First-principles data

Ti5Ag3Ga2 (P3m1, no. 156) / PET-OMat-S (machine-learned potential) (remark: without LO-TO splitting) / highest Γ-point phonon frequency 272 1/cm
As4SO7 (P-1) / MACE-MPA-0+D3(BJ) (machine-learned potential) / heat of formation -1.15 eV per atom
Ti6IrPt (Pm-3, no. 200) / r²SCAN / theoretical bandgap energy 0.00 eV
CdSc2O4 (Fd-3m, no. 227), external pressure of 4 GPa / PBEsol / theoretical bandgap energy 2.89 eV
TaPt2S3Se3 (Cm) / HSE06+D3(BJ) / D(E) averaged from about 0.2 eV below to about 0.2 eV above EF 0.320 states/eV per atom
NbRu2Al (P4/mmm, no. 123) / rSCAN (remark: doubtful: it includes the strain energy of another functional's geometry) / heat of formation -0.64 eV per atom
ordered Mg0.25Hg0.5Zn0.25Te (Pmm2, no. 25), ε_[001] = -3%, uniaxial / HSE06 / theoretical bandgap energy 1.18 eV
AgCu (P4/mmm) / SevenNet-l3i5 (machine-learned potential) / lowest zone-center optical phonon frequency (negative if imaginary) 138.6 1/cm
ordered In0.75Ga0.25P0.75Sb0.25 (Amm2, no. 38) / PBEsol / Voigt–Reuss–Hill shear modulus 31.43 GPa / Young's modulus (Voigt–Reuss–Hill average) 80.66 GPa / Poisson's ratio (Hill) 0.283 / Vickers hardness (empirical model) 4.746 GPa / polycrystalline longitudinal sound velocity 4.557 km s⁻¹ / transverse acoustic velocity vT in polycrystalline form 2.507 km s⁻¹
RuAu5 (C2/m, no. 12) / r²SCAN / mass per unit volume 17.81 g/cm3 / conventional-cell β 103.9 deg / avg. NN distance at the Ru site (12 neighbors) 2.845 Å
L12 AgCu3 (Pm-3m), on the lattice of PdCu3 / HSE06 / Voigt–Reuss–Hill shear modulus 50.50 GPa / Young's modulus (Voigt–Reuss–Hill average) 136.2 GPa / elastic constant C11 183.2 GPa / elastic constant C12 133.2 GPa / elastic constant C44 80.65 GPa / Poisson's ratio (Hill) 0.349
Hf4NbC4 (I4/m, no. 87) / r²SCAN / lattice parameter a 7.256 Å / length of lattice vector c 4.616 Å / mass per unit volume 11.68 g/cm3 / average nearest-neighbor distance 2.201 Å / minimum first-shell distance around Hf 2.195 Å / longest Hf bond length in the first coordination shell 2.374 Å